r²SCAN-D4/SMD//B3LYP-D4 gives ethylenediamine-assisted hydrolysis of the Si–N bond in the silicon nitride cluster model Si(NHSiH<sub>3</sub>)<sub>2</sub>F-NHSiH<sub>3</sub> in aqueous solution (associative pathway, 3 additional explicit waters, etchant concentration 1 mol/L) (remark: this method missed its lab check) a relative Gibbs energy of the pre-reactive complex (25 °C, separated reactants as zero) of 21.5 kJ mol⁻¹, a Gibbs free energy of the first transition state (Si-O bond formation) relative to the separated reactants at 25 °C of 43.4 kJ mol⁻¹, a free-energy difference at 25 °C (first intermediate, an adduct, minus separated reactants) of 18.9 kJ mol⁻¹, a ΔG(IM2) relative to isolated reactants (adduct, T = 25 °C) of 2.0 kJ mol⁻¹, a free energy of the H-transfer transition state TS3 relative to the isolated reactants at 25 °C of 20.1 kJ mol⁻¹ and a Gibbs free energy change for forming the third intermediate (adduct) from the isolated reactants at 25 °C of 5.1 kJ mol⁻¹.
ωB97M-V/SMD//B3LYP-D4 predicts that neutral Si–N hydrolysis of Si(NH<sub>2</sub>)<sub>2</sub>(OH)-N(SiH<sub>3</sub>)<sub>2</sub> (Si3N4 cluster model) in water (3 additional explicit water molecules, pure water, associative mechanism) (remark: this method missed its lab check; probably overstates the barrier, as another protonated group would leave first; ωB97M-V's Si-N barriers are far below those from measured etch rates) has a gas-phase electronic contribution to the activation free energy at 25 °C of -20.7 kJ mol⁻¹, a continuum solvation contribution to ΔG‡ at 25 °C of 94.4 kJ mol⁻¹, a zero-point component ΔE<sub>ZPE</sub> of the Gibbs activation energy at 25 °C of -11.3 kJ mol⁻¹, a ΔH<sub>therm</sub> contribution to ΔG‡(25 °C) of -6.5 kJ mol⁻¹ and a -TΔS term in the Gibbs free energy barrier at 25 °C of 18.4 kJ mol⁻¹.
HSE06 on r²SCAN geometries predicts that an O atom (bonded to 4 Zn; 3.67 Å from the defect) at interstitial H (charge -1; as a hydroxyl; nearest metals Zn at 2.4 Å, Zn at 2.5 Å, In at 2.5 Å, In at 2.9 Å and In at 3.3 Å) in amorphous In-Ga-Zn-O (In:Ga:Zn = 5:1:3) (remark: such values missed their lab check; a learned potential made the glass; it may ionize in a larger cell; metals trap two of the electrons, and in HSE06 such forms are almost never as stable as charge +1; includes a lasting rearrangement of the glass) has a NQCC C_Q for ¹⁷O of 1.89 MHz.
PBEsol on HSE06 geometries predicts that the (Va<sub>Si</sub> + H<sub>i</sub>) complex in 4H-SiC (4H polytype, charge 0, spin 3/2, on the hexagonal site of Si, about C3v symmetry, nucleus: C with 3 Si at 1.84 to 1.85 Å, with the most spin, mean of 3 alike) (remark: a state with opposed spins is lower; not HSE06's ground state) has an A<sub>iso</sub>(¹³C) of 25.7 MHz, a dipolar part of the ¹³C hyperfine interaction, (A∥ − A<sub>iso</sub>)/2 of 18.6 MHz and a Voronoi atomic spin population ρ of 0.647 electrons.
RPBE on rescaled rev-vdW-DF2 geometries predicts that Ni in place of one Pd atom 4.5 Å below the Pd(111) surface (remark: the same calculation in rev-vdW-DF2 missed its lab check on pure metals; magnetic, but relaxed without spin) has an energy change on replacing one Pd with Ni (solid Pd and ferromagnetic solid Ni reservoirs) of 0.13 eV.
r²SCAN on r²SCAN+rVV10 geometries predicts that a surface Si atom (bonded to 3 O, and to Si of the adsorbate; 3.3 Å below the adsorbate-free surface's top heavy atom) beside reacted SiCl2 (inserted into a surface Si-O bond) on amorphous SiO2 with 4.1 OH per nm² (coverage 0.69 per nm²) (remark: one small patch, and a learned potential made the glass; the surface is metastable, as it has a lower form; other products may be lower) has a ground-state q<sub>Bader</sub>(Si) of 2.59 e and a Bader atomic charge q(Si) in the core-hole final state, hole charge counted of 2.25 e.
r²SCAN-D4//ωB97X-D3(BJ) gives SiH<sub>2</sub>Cl<sub>2</sub> + SiH<sub>3</sub>N(CH<sub>3</sub>)<sub>2</sub> → SiHCl<sub>2</sub>N(CH<sub>3</sub>)<sub>2</sub> + SiH<sub>4</sub> (gas-phase ligand exchange) (remark: not checked against measurements) a molar reaction enthalpy Δ<sub>r</sub>H at T = 298 K of -34.0 kJ mol⁻¹.
r²SCAN gives O vacancy in amorphous In–Ga–Zn–O with a cation ratio In:Ga:Zn of 1:2:1 (site average, O bonded to 1×Ga + 3×Zn) (remark: a learned potential made the glass; not checked against measurements) a ΔE relative to the O-site average, q = +2 of 0.19 eV.
ωB97M-V//ωB97X-D3(BJ) predicts that gaseous AlMe2(GeH3) (name: (germyl)dimethylaluminium) has an Al 3p character of the excess-electron orbital in the relaxed anion of 55 %, an Al 3s character of the excess-electron orbital in the relaxed anion of 15 %, a H 1s character of the excess-electron orbital in the relaxed anion of 10 %, a fraction of the relaxed anion's excess-electron orbital outside the occupied free-atom shells of 11 % and an excess-electron orbital RMS radius (optimised anion) of 2.4 Å.
r²SCAN gives a Ga atom (bonded to 4 O; to 5 O without the defect; 2.80 Å from the defect) at interstitial H (charge +1; as a hydroxyl; nearest metals Ga at 2.4 Å, In at 2.5 Å, Ga at 2.6 Å, In at 2.7 Å and Ga at 2.8 Å) in amorphous oxide of In and Ga in the atomic ratio 1:2 (remark: not checked against measurements; a learned potential made the glass; without the cell's charged background, about 0.2 eV higher per unit of positive charge; with the core hole its sign may differ) an initial-state ΔBE(Ga 1s) vs. the Ga mean in the defect-free film of 0.19 eV and an initial-state ΔBE(Ga 1s) vs. the same atom without the defect of 0.18 eV.
HSE06 ΔSCF on r²SCAN geometries predicts that an O atom (of a hydroxyl; neighbours In at 2.24 Å (which has 5 O), In at 2.25 Å (6 O), In at 2.37 Å (6 O); H at 0.993 Å; 0.99 Å from the defect) at interstitial H (charge -1; as a hydroxyl; nearest metals In at 2.6 Å, In at 2.8 Å, In at 2.9 Å, Ga at 3.0 Å and In at 3.1 Å) in amorphous In-Ga-Zn oxide (In:Ga:Zn = 2:2:1) (remark: a learned potential made the glass; the structure isn't a minimum in HSE06; metals trap two of the electrons, and in HSE06 such forms are almost never as stable as charge +1; includes a lasting rearrangement of the glass; without the cell's charged background, about 0.2 eV higher per unit of positive charge) has an O 1s BE shift vs. mean O BE of the defect-free film of 1.09 eV.
rev-vdW-DF2 gives scission of surface-bound Rh(C<sub>2</sub>H<sub>4</sub>)(CO)<sub>2</sub> into surface-bound Rh(CO)<sub>2</sub> and C<sub>2</sub>H<sub>4</sub> on Rh(111) (remark: this method puts whole depositions too far uphill) a ΔE of reaction with adsorbates at infinite separation of 0.20 eV.
r²SCAN predicts that O on N's site next to O on N's site in BN [F-43m] (in its lowest form at each charge) (remark: the pair may not be bound; not checked against measurements) has a defect relaxation volume in charge state +2 at E<sub>F</sub> = E<sub>VBM</sub> of 1.5 Å³, a relaxation volume ΔV<sub>rel</sub> of the +2 charge state, Fermi energy at the conduction band edge of 2.6 Å³, a min. slope of formation energy vs. (001) biaxial tensile strain across orientational variants of the defect, q = +2, E<sub>F</sub> = VBM of -60 meV/%, a largest (most positive) strain derivative of the formation energy among defect orientations, (001) biaxial tension, charge state +2, Fermi level at the valence band maximum of -57 meV/%, a strain sensitivity of the defect formation energy under [110] uniaxial tensile stress, signed minimum over orientations (q = +2, Fermi level at VBM) of -36 meV/% and a formation energy change per unit tensile strain under [110] uniaxial stress, highest value over orientations, q = +2, E<sub>F</sub> at the valence band maximum of -24 meV/%.
RPBE//r²SCAN+rVV10 predicts that the removal of one surface atom as Ni(g) on clean Ni(111) surface after uptake of 1.6 S atoms/nm² (surface area of 0.62 nm² per cell) (remark: not checked against measurements; an upper bound; its electronic state is in doubt) has an E<sub>removal</sub> (easiest site found, any ligands from the surface) of 5.11 eV.
PBEsol ΔSCF on r²SCAN+rVV10 geometries gives a surface Ti atom (bonded to 8 Si, and to C of the adsorbate; 0.1 Å below the adsorbate-free surface's top heavy atom) beside reacted GaMe3 (split into C2H6Ga (on Si and Ti) and CH3 (on Si and Ti)) on pristine (001) facet of C54-type TiSi<sub>2</sub> (adsorbed at an areal density of 0.64/nm²) (remark: its lab check passed, but had no case like this; the thin slab distorts; the surface is metastable, as it has a lower form; its calibration, in a metal, may not carry over; other products may be lower) an E<sub>B</sub>(Ti 2p3/2) (E<sub>F</sub> = 0, calibrated to one experimental line) of 453.66 eV.
PBE0-D3(BJ) predicts that gaseous [CuBr]2 has a dipole moment of 0.02 D, an energy of the highest-lying occupied molecular orbital of -6.98 eV, a theoretical HOMO-LUMO energy gap of 4.94 eV, a ZPE of 6.1 kJ mol⁻¹, a standard molar entropy at 298 K of 355 J/(mol K) and a strongest IR band position (harmonic) of 247 cm⁻¹.